DFT results

- a Si dangling bond (backed by two Si and one Ge) near the interface of SiO2 on Si0.5Ge0.5(001) strained to Si, 0.8 Å into the Si0.5Ge0.5 from interface 2, total charge +1, reaction: Si-H + H in a bond of the channel → bare Si + H2: HSE06 (remark: one path at one site in one model; the H2 is bound to the site; this method missed its lab check) reverse reaction barrier 0.35 eV
- Si(100)(2×1)-H, one H atop each dimer atom, etch step I(g) → I (on its neighbour Si and a further Si), with the surface's Si-Si parted (the first reaction of I• near the Si-Si back bond of (*Si)2(*SiH)SiI), A = 1.18 nm² per surface cell: rev-vdW-DF2//r2SCAN+rVV10 (remark: r2SCAN+rVV10 missed its lab check on barriers; a barrierless path may exist; a lower path may exist; another bond may react more easily; semilocal DFT tends to lower or remove radicals' barriers; the saddle may be that of another motion) activation energy of the reverse reaction 0.17 eV
- hydroxylated α-cristobalite SiO₂(101) (single silanols, 4.9 OH/nm²), reaction Ta-O-H* + SiH3(NiPr2) → Ta-O-SiH3* + HNiPr2 (next cycle's ligand exchange; following O-H* + TaCl5 → O-TaCl4* + HCl and then O-TaCl4* + H2O → O-TaCl3(OH)* + HCl and then O-TaCl3(OH)* + H2O → O-TaCl2(OH)2* + HCl and then O-TaCl2(OH)2* + H2O → O-TaCl(OH)3* + HCl and then O-TaCl(OH)3* + H2O → O-Ta(OH)4* + HCl; the grafted Ta is bonded to one O and one OH of the surface), lateral cell size 1.63 nm²: rev-vdW-DF2//r2SCAN+rVV10 (remark: r2SCAN+rVV10 missed its lab check on barriers; a barrierless path may exist; a higher saddle may lie on the way; the saddle covers only a later part of the step; the saddle covers only part of the step) back-reaction barrier from the surface-bound products 0.34 eV